monoclinic zirconium technetium silicide Zr2Tc3Si4 in P21/c / DFT (r2SCAN) / formation energy -0.79 eV/atom
Zr3Ga3Al in C2/m / r2SCAN+rVV10 / formation energy -0.69 eV/atom
Mo12(CN)N8 in Imm2, no spin / DFT (r2SCAN) / formation energy -0.12 eV/atom
ZnSb2Te4 in R-3m / r2SCAN+rVV10 / formation energy -0.17 eV/atom
cubic intermetallic ScPt2Al in Fm-3m / DFT (r2SCAN) / formation energy -1.18 eV/atom
orthorhombic intermetallic Y2Zr5Ir3 in Cmc21 / DFT (r2SCAN) / formation energy -0.69 eV/atom
monoclinic lithium niobium technetium oxide Li24Nb7TcO32 in Cm / DFT (r2SCAN) / formation energy -2.55 eV/atom
hexagonal nickel hafnium antimonide Ni2HfSb in P63/mmc / DFT-PBEsol / formation energy -0.57 eV/atom